DFT results

RbCaTiBr6 (#15) by r2SCAN+U+rVV10 -> average titanium spin moment with its induced spin polarisation included 1 μB
Pb2NiWO6 (#225) by r2SCAN+U -> average nickel spin moment with its induced spin polarisation included 2 μB
BaCrTeO6 (#5) by r2SCAN meta-GGA -> average chromium spin moment with its induced spin polarisation included 2 μB
CaCuPtO4 (Imma) by r2SCAN+U -> average copper spin moment with its induced spin polarisation included 1 μB
CoRu4Ir4 (#139) by r2SCAN meta-GGA -> average cobalt spin moment with its induced spin polarisation included 1.21 μB
RbTcH2Cl8 (#2) by r2SCAN meta-GGA -> average technetium spin moment with its induced spin polarisation included 2 μB
BaSrInWO6 (C2/c) by r2SCAN+U -> average tungsten spin moment with its induced spin polarisation included 1 μB
Ca2AlWO6 (P21/c) by r2SCAN+U -> average tungsten spin moment with its induced spin polarisation included 1 μB
β-NaFeO2 by r2SCAN meta-GGA -> average iron spin moment with its induced spin polarisation included 4.62 μB
Rb3Zn2PdF9 (#164) by r2SCAN meta-GGA -> average palladium spin moment with its induced spin polarisation included 2 μB
CsScCrCl6 (C2) by r2SCAN+U+rVV10 -> average chromium spin moment with its induced spin polarisation included 4 μB
CrSeS (#11) by r2SCAN meta-GGA -> average chromium spin moment with its induced spin polarisation included 2.25 μB